Simulation summary

- OH-terminated amorphous SiO2 (4.1 OH/nm²), reaction O-H* + O-GeH3* → (O)2GeH2* + H2 (later ligand exchange; following O-H* + Ge2H6 → O-GeH3* + GeH4; the grafted Ge is bonded to one O of the surface; GeH3 = germyl), 1.45 nm² surface cell: ωB97M-V//r2SCAN+rVV10 with a CCSD(T) cluster correction (remark: r2SCAN+rVV10 missed its lab check on barriers; may be largely strain; one patch of a glass that a learned potential made) forward activation energy 2.28 eV, reverse barrier from the adsorbed products 1.85 eV
- Ge(100)-(2×1) passivated with one I per dimer atom (two per dimer), etch step (*Ge)2(*GeI)GeI + H2O(g) + H2O(g) → (*Ge)2(*GeI)Ge(OH) + HI(g) + H2O(g) (H2O replacing I, with a second H2O as the proton's relay), 1.28 nm² surface cell: HSE06-D3(BJ)//r2SCAN+rVV10 with a ωB97M-V cluster correction (remark: r2SCAN+rVV10 missed its lab check on barriers; the saddle covers only part of the step) ΔE‡ relative to the adsorbed state 1.11 eV, ETS relative to the separated reactants 0.51 eV, reverse activation barrier relative to an intermediate 0.59 eV, overall energy barrier, desorption included (largest energy rise from any state to any later state) 1.44 eV